Simulation summary

According to HSE06, high-pressure clinoenstatite (MgSiO3) (C2/c) (-2.25% biaxial strain in the (001) plane) has a longest distance from O to its first shell of neighbours of 1.678 Å and a strain normal to the (001) plane of 0.866 %.
At the r2SCAN level, orthorhombic SrCuO₂ (-2% biaxial strain in the (010) plane) shows a longest distance from O to its first shell of neighbours of 1.929 Å and a strain normal to the (010) plane of 1.353 %.
At the r2SCAN level, YWO₄ (Cmmm) (-3% biaxial strain in the (001) plane) shows a longest distance from O to its first shell of neighbours of 2.317 Å and a strain normal to the (001) plane of 2.246 %.
According to r2SCAN, thortveitite (Sc₂Si₂O₇) (C2/m) (+1.2% biaxial strain in the (001) plane) has a longest distance from O to its first shell of neighbours of 1.634 Å and a strain normal to the (001) plane of -1.191 %.
According to r2SCAN, CaNb2O6 (C2/m) (+1% biaxial strain in the (001) plane) has a longest distance from O to its first shell of neighbours of 2.231 Å and a strain normal to the (001) plane of -0.977 %.
According to HSE06, SrW₂O₆ (C2/m) (-0.5% biaxial strain in the (001) plane) has a longest distance from O to its first shell of neighbours of 2.102 Å and a strain normal to the (001) plane of 0.446 %.
According to r2SCAN, CaAl2O4 (P21/m) (+2.4% uniaxial strain along [100]) has a longest distance from O to its first shell of neighbours of 2.024 Å and a mean transverse strain of -0.391 %.
At the r2SCAN level, Ca₂InSbO₆ (C2/m) (-0.8% biaxial strain in the (100) plane) shows a longest distance from O to its first shell of neighbours of 2.416 Å and a strain normal to the (100) plane of 0.669 %.
According to r²SCAN+D3(BJ), CuSeO3 (P-1) (at 6 GPa) (remark: not the ground state) has a longest distance from O to its first shell of neighbours of 2.003 Å and a change in volume of -15.01 %.
At the rVV10 level, SeOF2 (P1) (at 2 GPa) shows a longest distance from O to its first shell of neighbours of 1.618 Å and a change in volume of -11.35 %.
According to r2SCAN, GaNbO4 (C2/m) (-0.75% biaxial strain in the (001) plane) has a longest distance from O to its first shell of neighbours of 2.185 Å and a strain normal to the (001) plane of 0.598 %.
According to PBEsol, CuCrO₂ (Cmcm) has a longest distance from O to its first shell of neighbours of 1.971 Å.
At the r²SCAN+D3(BJ) level, HgNO2 (P21/c) (at 6 GPa) shows a longest distance from O to its first shell of neighbours of 1.274 Å and a change in volume of -21.93 %.
At the r2SCAN level, KAuO₂ (Cmcm) (-0.75% biaxial strain in the (001) plane) shows a longest distance from O to its first shell of neighbours of 2.010 Å and a strain normal to the (001) plane of 0.212 %.
According to r2SCAN, CaPtAs₂O₈ (C2/m) has a longest distance from O to its first shell of neighbours of 1.732 Å.
At the HSE06+D3 level, RuO₄ (C2/c) (at 6 GPa) shows a longest distance from O to its first shell of neighbours of 1.666 Å and a change in volume of -22.82 %.
According to HSE06, Mg₂Sc₂MoWO₈ (C2/m) (+1.5% uniaxial strain along [010]) (remark: not the ground state) has a longest distance from O to its first shell of neighbours of 2.145 Å and a mean transverse strain of -0.468 %.
At the r2SCAN level, Li₃TaO₄ (C2/m) (-1% biaxial strain in the (001) plane) shows a longest distance from O to its first shell of neighbours of 2.326 Å and a strain normal to the (001) plane of 0.477 %.
At the r2SCAN level, BiCuO₄ (Cmmm) (+1% biaxial strain in the (001) plane) shows a longest distance from O to its first shell of neighbours of 2.386 Å and a strain normal to the (001) plane of -0.808 %.
At the HSE06 level, Ta₂O₅ (Cmmm) (+3.6% biaxial strain in the (100) plane) shows a longest distance from O to its first shell of neighbours of 2.301 Å and a strain normal to the (100) plane of -2.413 %.
At the r2SCAN level, HfZr₂TiO₈ (Pm) (+3% biaxial strain in the (001) plane) shows a longest distance from O to its first shell of neighbours of 2.134 Å and a strain normal to the (001) plane of -4.690 %.
At the r2SCAN level, monoclinic HfO₂ (-2.4% uniaxial strain along [100]) shows a longest distance from O to its first shell of neighbours of 2.230 Å and a mean transverse strain of 0.559 %.
According to r2SCAN, Ba₂CuO₃ (Immm) (+1.5% biaxial strain in the (001) plane) has a longest distance from O to its first shell of neighbours of 2.089 Å and a strain normal to the (001) plane of -1.088 %.